DFT results

Formula & Case & Method & Remark & Result \\
\hline
zinc blende SiC & germanium incorporated on the carbon sublattice, +2 charge state with 2 unpaired e⁻, excluding scattering by free carriers & HSE06 (partly with r²SCAN force constants) + T-matrix and Boltzmann transport & the same calculation in r2SCAN missed its lab check on dopants that give free carriers; the defect's scattering is probably a little low; leaves out scattering by the defect's spin or reorientation; may not be converged in the phonon mesh; rough, as it's largely extrapolated to long waves; rough, as its electronic state depends on the k-points & phonon thermal conductivity at 300 K and a defect density of 1 × 10²¹ cm⁻³ 70.9 W/(m K) \\
wurtzite AlN & molybdenum incorporated on the aluminum sublattice, charge state +3, free-carrier scattering neglected, directionally averaged & PBEsol (partly with r²SCAN force constants) + T-matrix and Boltzmann transport & the same calculation in r2SCAN missed its lab check on dopants that give free carriers; the defect's scattering is probably a little low; from a small supercell, whose images affect the defect strongly & κL at 300 K with 1 × 10¹⁷ defects/cm³ 311 W/(m K); lattice thermal conductivity at 300 K for a defect concentration of 1 × 10¹⁸ cm⁻³ 302 W/(m K); κL at 300 K with 1 × 10¹⁹ defects/cm³ 240 W/(m K); phonon thermal conductivity at 300 K and a defect density of 1 × 10²⁰ cm⁻³ 108 W/(m K); phonon thermal conductivity at 300 K and a defect density of 1 × 10²¹ cm⁻³ 34.2 W/(m K) \\